DFT results

NiW (#123) by DFT-LDA → DOS near E<sub>F</sub> (about ±0.2 eV) 0.864 states/eV per atom, Fermi velocity averaged over the Fermi surface 4.366 10⁵ m/s
TaSiC<sub>2</sub> (#186) by PBE+SOC → ΔH<sub>f</sub> 0.06 eV/atom
Ti<sub>3</sub>Sr<sub>2</sub>BaO<sub>9</sub> (#164), biaxially strained by -2% in the (0001) plane by MACE-MPA-0 (machine-learned potential) → strain energy per atom 11.96 meV atom⁻¹, ⟨σ<sub>∥</sub>⟩ (tension positive) -7.836 GPa
CuAl2 (I4/mmm) by r2SCAN meta-GGA → DOS near E<sub>F</sub> (about ±0.2 eV) 0.334 states/eV per atom, Fermi velocity averaged over the Fermi surface 11.77 10⁵ m/s
Al<sub>7</sub>Cu<sub>3</sub>Ir<sub>2</sub>Ru<sub>2</sub> (#99) by PET-OMAD-S (machine-learned potential) → single-crystal elastic constant C44 102.2 GPa
1T-TiSe2 (P-3m1) by r2SCAN+rVV10 → DOS near E<sub>F</sub> (about ±0.2 eV) 0.202 states/eV per atom, Fermi velocity averaged over the Fermi surface 3.425 10⁵ m/s
Ge<sub>2</sub>STe (#8), biaxially strained by -2.25% in the (100) plane by MACE-MPA-0 (machine-learned potential) → strain energy per atom 5.203 meV atom⁻¹, ⟨σ<sub>∥</sub>⟩ (tension positive) -1.442 GPa
Fe<sub>2</sub>Mn (#164), biaxially strained by -0.75% in the (0001) plane by MACE-MPA-0 (machine-learned potential) → cell volume per atom 10.9 Å^3/atom
Ti4ZnSnN2 (P-6m2), +1% biaxial strain in the (0001) plane, other dimensions held by DFT-LDA → DOS near E<sub>F</sub> (about ±0.2 eV) 0.583 states/eV per atom, strain energy per atom 2.494 meV atom⁻¹, ⟨σ<sub>∥</sub>⟩ (tension positive) 3.554 GPa
Cd3SeTe2 (P3m1), +1% uniaxial strain along [0001] by r2SCAN meta-GGA → cell volume per atom 33.2 Å^3/atom
Zn<sub>7</sub>MgO<sub>8</sub> (#6) by DFT (PBE) → lattice constant a 7.766 angstrom, b-axis length 3.293 angstrom, c-axis length 7.766 angstrom, density 5.115 g/cm3, average nearest-neighbor distance 1.998 angstrom, lattice parameter β (conventional cell) 94.19 °
VTa<sub>3</sub>O<sub>10</sub> (#6), (001) plane strained biaxially by +3%, remaining dimensions unchanged by DFT (PBEsol) → theoretical band-gap energy 1.39 eV
CdMg<sub>4</sub>O<sub>5</sub> (#71) by DFT (PBE) → theoretical band-gap energy 2.53 eV
MoW<sub>3</sub>VC<sub>4</sub>N (#8), uniaxial strain ∥ [100]: +0.75% by MACE-MPA-0 (machine-learned potential) → cell volume per atom 10.1 Å^3/atom
MnFe2Al (I4/mmm), +0.75% biaxial strain in the (100) plane by DFT (PBEsol) → c-axis length 5.628 angstrom, density 7.259 g/cm3, average nearest-neighbor distance 2.422 angstrom, shortest Al nearest-neighbour distance 2.424 angstrom, maximum first-shell Al–neighbour separation r<sub>max</sub> 2.440 angstrom, out-of-plane strain normal to (100) -0.384 %
Bi<sub>2</sub>Sb<sub>4</sub>Te<sub>9</sub>, 2D sheet by rSCAN → electron affinity χ 4.42 eV